1. PdTe3Se2 in P-3m1: r2SCAN+rVV10 net magnetic moment μ 0.00 μ_B/atom
2. Cs4Pb3F10 in Pc: DFT-r2SCAN (remark: without LO-TO splitting) highest optical phonon frequency at Γ 406 cm^-1
3. TlSeH in #129: DFT-r2SCAN average effective mass of the heavier carrier 0.46 m_e
4. BaLi2SiSe4 in #121: DFT-r2SCAN calculated direct band gap 2.39 eV [expt.: band gap 2.47 eV (tetragonal)]